First-principles data

At the AM05 level, a neutral H interstitial in rock-salt ZrN (space group Fm-3m) (32-atom cell, Zr-rich) (remark: doubtful: it includes the strain energy of another functional's geometry) shows a formation energy of 1.4 eV. At the PBEsol level, a neutral Te-on-Zr antisite in ZrTe (space group P-6m2) (36-atom cell, Te-rich) shows a formation energy of 2.1 eV. At the PBEsol level, neutral lithium in an interstitial position (Li_i) in lanthanum tantalate (LaTaO4) (space group C2/c) (relative to the pure elements, supercell of 24 atoms) shows a formation energy of 0.8 eV. At the rev-vdW-DF2 level, a neutral S vacancy (site 2 of 3) in Ga4SeS3 (space group P3m1) (under -0.8% of biaxial strain in the (0001) plane, 32-atom cell, from the pure elements) shows a formation energy of 3.0 eV.